DFT results

HSE06 predicts that SnZrGe2O7 (space group C2) has a calculated widest gap near the Fermi level of 4.094 eV and a calculated gap between filled and empty levels of 4.094 eV.
r2SCAN+SOC predicts that the trigonal LaLi2NaP2(11-20) surface (space group P-3m1) (film 10.7 angstroms in thickness) has a surface energy of 0.95 J/m2.
r2SCAN predicts that neutral antisite In on the Ga sublattice (site 1 of 2) in rhombohedral Ga2InP3 (space group R3) (24-atom cell, chemical potentials of the pure elements) has a formation energy of 0.54 eV.
r2SCAN gives Pd2Se3 (space group R-3c) a density of states within about 0.4 eV of the Fermi level of 0.493 states/eV per atom.
SevenNet-0 (machine-learned potential) gives the tetragonal hafnium germanate(100) surface (space group P4/nbm) (film 7.6 angstroms in thickness) a surface energy of 0.86 J/m2.
PBEsol gives S replacing Se in cubic Ag3AsSe4 (space group P-43m) (substitution level 1/16) a density of states within about 0.4 eV of the Fermi level of 0.476 states/eV per atom.
r2SCAN predicts that tetragonal Au2MnMg (space group P4/mmm) has a net magnetic moment of 1.10 μB/atom.
r2SCAN gives rhombohedral ZnCu2IrSc4 (space group R-3m) a density of states within about 0.4 eV of the Fermi level of 0.622 states/eV per atom.
MACE-MPA-0+D3(BJ) (machine-learned potential) gives Sr substituting for K (next to 4 F and 2 H) in K2HF (space group P4/mmm) (1 in 16) a substitution energy of -0.14 eV.
MACE-MPA-0 (machine-learned potential) gives Zr replacing Ta (next to 3 Mo and 11 Ta) in rhombohedral MoTa6 (space group R-3m) (substitution level 1/24) a substitution energy of 0.46 eV.
PBEsol gives the hexagonal Cu3Pt(0001) surface (space group P6_3/mmc) (film 10.6 angstroms in thickness) a calculated band gap of 0.00 eV. As measured, bulk Cu3Pt (disordered fcc (A1), Fm-3m) has a band gap of 0 eV (metallic, no gap).
HSE06 predicts that the (11-20) surface of Y2GaTe (space group R-3m) (10.1 Å film) has a work function of 3.11 eV.
r2SCAN gives Cd replacing Li in monoclinic rubidium lithium molybdate (space group Cc) (substitution level 1/4) a lattice constant a of 10.05 Å, a lattice constant b of 5.694 Å, a lattice constant c of 10.18 Å, a mean distance from the doped site to its 4 nearest neighbours of 2.310 Å and a change in volume per atom of 4.206 %.
r2SCAN+D3(BJ)-ATM predicts that the neutral Cs self-interstitial in trigonal HgScCsF6 (space group P312) (27-atom cell, chemical potentials of the pure elements) has a formation energy of -2.55 eV.
TASK gives monoclinic Sn3ZrS6Te2 (space group Cm) a density of states within about 0.4 eV of the Fermi level of 0.144 states/eV per atom.
PET-OMAD-S (machine-learned potential) predicts that orthorhombic Ta2HfC2 (space group Immm) has a lowest optical phonon at the zone centre (negative if imaginary) of 140.9 cm⁻¹.
AM05 predicts that Re replacing Mo in hexagonal Ni3Mo (space group P6_3/mmc) (substitution level 1/6) (remark: doubtful: it includes the strain energy of another functional's geometry) has a substitution energy of 0.51 eV.
PET-OMat-S (machine-learned potential) gives a neutral Si-on-Pt antisite in EuPt2Si2 (space group Fmmm) (30-atom cell, from the pure elements) a formation energy of 1.63 eV.
LDA predicts that YGeS (space group P4/nmm) (remark: doubtful: it includes the strain energy of another functional's geometry) has a formation energy of -1.52 eV/atom.
HSE06 predicts that the trigonal AgIr2Mg6(11-20) surface (space group P-3m1) (film 9.1 angstroms in thickness) has a density of states within about 0.2 eV of the Fermi level of 0.389 states/eV per atom.
r2SCAN gives vanadium replacing Cr in orthorhombic AlCr2B2 (space group Cmmm) (dopant: V, 10%) a density of states within about 0.4 eV of the Fermi level of 0.619 states/eV per atom.
HSE06 gives Ge replacing Ga (site 2 of 2) in triclinic Ga2Zn3CdAg2S8 (space group P1) (substitution level 1/4) a substitution energy of 2.35 eV.
DD-RSH-CAM predicts that Na2MgH4Se2O10 (space group P-1) has a calculated widest gap near the Fermi level of 9.066 eV and a calculated gap between filled and empty levels of 9.066 eV.
HSE06 gives Zn replacing Cd in rhombohedral Hg2CdMgTe4 (space group R3m) (substitution level 1/4) a calculated widest gap near the Fermi level of 0.736 eV and a calculated gap between filled and empty levels of 0.736 eV.
HSEsol gives an isolated sheet of rhombohedral Ge6SnTe8 (space group R-3) (2 layers thick) a calculated band gap of 0.39 eV.
PBEsol gives monoclinic Cd2SrBaSb2Br2 (space group P2/m) an energy of mixing from SrCdSbBr and BaCdSbBr in the R-3m structure of 0.138 meV/atom.
r2SCAN+rVV10 gives neutral antisite Mo on the Se sublattice (site 1 of 4) in orthorhombic Mo2TiWSe8 (space group Imm2) (supercell size: 24 atoms) (remark: doubtful: the cells may differ in a second way, such as a distortion that only some of them made, so their differences needn't come from the stated change) a mean outward shift of the defect site's first shell of neighbours of -0.033 Å and a largest shift of a host atom of 1.023 Å.
PBEsol gives In3GaTe3Se (space group P1) a volume of 26.8 Å³/atom.
PBEsol predicts that the (010) surface of Y6As5Bi (space group C2/m) (12.4 Å film) has a density of states within about 0.2 eV of the Fermi level of 0.194 states/eV per atom.
r2SCAN gives Si replacing C in trigonal Au2V4CN (space group P-3m1) (substitution level 1/4) a lattice constant a of 2.986 Å, a lattice constant c of 13.15 Å, a mean distance from the doped site to its 6 nearest neighbours of 2.231 Å and a change in volume per atom of 3.427 %.
r2SCAN predicts that the (110) surface of Y3Cu2 (space group Cmmm) (4.2 Å film) has a mean distance to the nearest neighbour of 2.660 Å, a distance between the film's outermost nuclei of 2.857 Å and a shortest distance between two atoms of 2.462 Å.
r2SCAN predicts that neutral antisite N on the Al sublattice (site 2 of 3) in trigonal Al6N5P (space group P31m) (36-atom cell, chemical potentials of the pure elements) has a formation energy of 10.08 eV.